Simulation summary

Task: estimate the hybrid DFT (HSE06) result for V_O near the interfaces of a Hf₀.₅Zr₀.₅O₂/SiO₂ bilayer on Si(001) (3.6 Å into the amorphous Hf0.5Zr0.5O2 from interface 2, the first interface of SiO2 with Hf0.5Zr0.5O2, at a site bonded to 1 Hf + 3 Zr) (remark: one site in one model; shallow levels aren't counted; the defect moves or rebonds away from this site; a lower structure may be missing).
Answer: stable charge state throughout the Si band gap 2 e

Q: What does HISS give for a dangling bond on nitrogen bridging two silicon atoms, with fluorine introduced, near the interface of a Si₂N₂O film on (001)-oriented Si (3.2 Å into the amorphous Si2N2O from interface 2) (remark: one site in one model; shallow levels aren't counted; a lower structure may be missing)?
A: The stable charge state throughout the Si band gap is 0.00 e.

Q: What does DFT (r2SCAN) give for a near-interface Si vacancy in HfSiO₄/Si(001) (3.1 Å into the Si from interface 1, the upper (001) face of Si against HfSiO4) (remark: one site in one model; shallow levels aren't counted; includes a wider rearrangement of the stack; the defect moves or rebonds away from this site)?
A: The stable charge state throughout the Si band gap is 0.00 e.

Q: What does TASK give for a regular Si atom (as a self-trapping site) near the interface of SiO2 on Si(001) (2.3 Å into the amorphous SiO2 from interface 2, at a site bonded to 4 O) (remark: one site in one model; shallow levels aren't counted)?
A: The stable charge state throughout the Si band gap is 0.00 e.